Calculated properties

* CsCl-type AlRu, Pd replacing Ru (PdRu): GGA-PBEsol (remark: not checked against measurements) change in formation energy at a hydrostatic volume change of -1.5% 18 meV, change in formation energy at a hydrostatic volume change of +1.5% -19 meV, change in formation energy at -2% biaxial strain in the (001) plane 31 meV, change in formation energy at +2% biaxial strain in the (001) plane -17 meV, change in formation energy at -1% strain under uniaxial stress along [100] 5 meV, change in formation energy at +1% strain under uniaxial stress along [100] -4 meV